SnSb3 in Pmm2, #25 by r²SCAN+rVV10 => total DOS at the Fermi energy calculated with SOC 0.44 per eV per atom
Al4Ga3AuCa2 in P-4m2, #115 by r²SCAN => total DOS at the Fermi energy calculated with SOC 0.21 per eV per atom
Bi2YLa in R-3m, #166 by r²SCAN+rVV10 => total DOS at the Fermi energy calculated with SOC 0.16 per eV per atom
Ir2GdB2 in Fddd, #70 by r²SCAN => total DOS at the Fermi energy calculated with SOC 0.45 per eV per atom